DFT results

the reaction Ni(acac)2(g) + 2/3 Si3H8(g) → NiSi2(s) + 3 C2H2(g) + 4 CO(g) + 20/3 H2(g), acac: acetylacetonate by rev-vdW-DF2 (remark: this method missed its lab check, putting depositions too far uphill) -> electronic reaction energy 11.83 eV, reaction free energy with each gas at 1 bar (200 °C) 2.39 eV, reaction free energy with each gas at 1 bar (300 °C) 0.74 eV, reaction free energy with each gas at 1 bar (400 °C) -0.93 eV
CH3C(O)CHC(CH2)O* + O* -> CH2C(O)CHC(CH2)O* + OH* on Ru (10-11) by optB88-vdW//rev-vdW-DF2 (remark: not checked against measurements) -> reaction energy (each species adsorbed separately) 0.13 eV
hydroxylated (101) surface of α-cristobalite SiO2, 4.9 OH nm⁻², all single silanols, reaction O-WF5* + ZnEt2 → O-WEtF4* + ZnEtF (ligand swap with a co-reactant; following O-H* + WF6 → O-WF5* + HF; the grafted W is bonded to one O of the surface), A = 1.63 nm² per surface cell by r2SCAN+rVV10 -> W-C distance at the transition state (a bond that the reaction forms) 2.69 Å, Zn-F distance at the transition state (a bond that the reaction forms) 3.19 Å, C-Zn distance at the transition state (a bond that the reaction breaks) 2.05 Å, W-F distance at the transition state (a bond that the reaction breaks) 1.94 Å, lower bound on the transition state's imaginary frequency 93 cm-1
gaseous pyrimidine by binary-encounter-Bethe (BEB) theory on Hartree-Fock orbitals with an ωB97M-V threshold -> peak total electron-impact ionization cross section 10.9 Å²
ScF3 bulk [Pm-3m], etch reaction ScF3(s) + HNMe2(g) → ScF2(NMe2)(g) + HF(g) by RPBE//r2SCAN+rVV10 (remark: only r2SCAN+rVV10 has a lab check's verdict) -> overall reaction energy per atom removed 3.71 eV
non-crystalline In-Ga oxide of metal composition In:Ga = 1:2, O atom (bonded to 2 In and 2 Ga; 3.02 Å from the defect) at an O vacancy holding one H (charge +1; as H on metal; the missing O was bonded to 4 Ga; nearest metals Ga at 1.8 Å, Ga at 2.0 Å, Ga at 2.2 Å, Ga at 2.2 Å and Ga at 3.3 Å) by LAK on r2SCAN geometries (remark: such values missed their lab check; a learned potential made the glass) -> quadrupole coupling C_Q of ¹⁷O -1.71 MHz
the gas-phase ligand exchange Ga(C2H5)3 + Si2H6 → GaH(C2H5)2 + CH3CH2SiH2SiH3 by ωB97X-D3(BJ) -> reaction entropy at 298 K and 1 bar 25.9 J/(mol K), zero-point contribution to the reaction enthalpy 1.1 kJ/mol
AlN(10-10) surface with each top-layer Al capped by one NH2 and each top-layer N by one H, band of the bend of NH bonded to three Al (the higher in wavenumber of 2 such; 2 modes per cell) at the reacting site before the step N-H* + SiMe3(NMe2) → N-SiMe3* + HNMe2, in-plane cell area of 0.9 nm² by PBEsol (remark: not checked against measurements; rough, from few k-points) -> infrared intensity (per cell, summed over both in-plane directions) 270 km/mol